First-principles data

compound & space group & system & theory & remark & result \\
\hline
tetragonal tantalum & P4_2/mnm, tetragonal & migration of the Ni interstitial & r²SCAN & not checked against measurements; a lower path may be missing & solution energy at the highest saddle point, relative to bulk Ni 2.48 eV \\
hexagonal tantalum nitride & P-62m, hexagonal & migration of the Na interstitial & PBEsol on r2SCAN geometries & not checked against measurements; may not be converged with the cell's size & solution energy at the highest saddle point, relative to bulk Na 11.26 eV \\
cubic tungsten & Pm-3n, cubic & migration of the Fe interstitial & RPBE on r2SCAN geometries & not checked against measurements & solution energy at the highest saddle point, relative to bulk Fe 5.33 eV \\
HfB2 & P6/mmm & Os migration by the interstitial mechanism & optB86b-vdW on r2SCAN geometries & not checked against measurements; may not be converged with the cell's size & solution energy at the highest saddle point, relative to bulk Os 13.62 eV \\
hexagonal titanium diboride & P6/mmm, hexagonal & migration of the Sn interstitial & RPBE on r2SCAN geometries & not checked against measurements; may not be converged with the cell's size; a lower path may be missing & solution energy at the highest saddle point, relative to bulk Sn 16.87 eV \\
tetragonal tungsten disilicide & I4/mmm, tetragonal & migration of the Pd interstitial & r²SCAN & not checked against measurements; may not be converged with the cell's size & solution energy at the highest saddle point, relative to bulk Pd 7.76 eV \\
hexagonal zirconium diboride & P6/mmm, hexagonal & migration of the In interstitial & PBEsol on r2SCAN geometries & not checked against measurements; may not be converged with the cell's size; a lower path may be missing & solution energy at the highest saddle point, relative to bulk In 15.65 eV \\